{"compound": "θ-TaN(0001), with a full layer of NH in the places of the next N versus methylated amorphous SiO2 (a model of SiOCH), with 2.8 Si-CH3 and 1.4 OH per nm²", "system": "initial uptake of bis(ethylcyclopentadienyl)ruthenium with no inhibitor, precursor pressure at the surface 10 Pa", "method": "transition-state theory on optB88-vdW//r2SCAN+rVV10 (no better than guessing on published processes)", "remark": "r2SCAN+rVV10 missed its lab check on sticking probabilities; first steps on ideal surfaces, not a film's selectivity; one patch of a glass that a learned potential made; the limits are for a further step that takes 1 s or no time; the slab may have a lower form; this approach missed its lab check on selectivity; uptake on SiOCH may be too high", "lower limit of log10 of the uptake rate on NH-covered TaN over that on SiOCH (150 °C)": -13.9, "upper limit of log10 of the uptake rate on NH-covered TaN over that on SiOCH (150 °C)": -10.2}